diamond cubic Si (space group Fd-3m), Sn on Si's site next to a vacancy of Si, charge -1, spin 1/2, about C2h symmetry, nucleus: Si with 4 Si at 2.36 to 2.38 Å, 6.69 Å from the atom with the most spin, mean of 2 alike by PBEsol on HSE06 geometries (remark: sensitive to the k-mesh; the isotropic part lacks core polarization) -> ²⁹Si a_iso 1.88 MHz, anisotropic HF interaction constant b for ²⁹Si (defined by A∥ = a + 2b) 0.17 MHz
β-silicon nitride, O_N–V_N, charge -1, spin 1/2, on the N site with 3 Si at a mean 1.73 Å and the N site with 3 Si at a mean 1.74 Å, about Cs symmetry, nucleus: Si with 3 N at 1.73 to 1.78 Å and 1 Si at 2.33 Å, 2.33 Å from the atom with the most spin, mean of 2 alike by r2SCAN on HSE06 geometries (remark: the isotropic part lacks core polarization) -> ²⁹Si a_iso 38.6 MHz, anisotropic HF interaction constant b for ²⁹Si (defined by A∥ = a + 2b) -3.24 MHz
4H-silicon carbide, Oᵢ defect, 4H polytype, charge +1, spin 1/2, about Cs symmetry, nucleus: Si with 4 C at 1.81 to 1.87 Å, 1.81 Å from the atom with the most spin, mean of 2 alike by DD-PBE0 on HSE06 geometries (remark: the isotropic part lacks core polarization) -> ²⁹Si a_iso 31.0 MHz, anisotropic HF interaction constant b for ²⁹Si (defined by A∥ = a + 2b) 1.18 MHz
low quartz (silica), Siᵢ defect, charge +3, spin 1/2, about C1 symmetry, nucleus: Si with 3 O at 1.58 to 1.78 Å and 1 Si at 2.61 Å, part of the defect and with the most spin by r2SCAN on HSE06 geometries (remark: this charge is never the stable one; the isotropic part lacks core polarization) -> ²⁹Si a_iso -1894 MHz, anisotropic HF interaction constant b for ²⁹Si (defined by A∥ = a + 2b) -54.5 MHz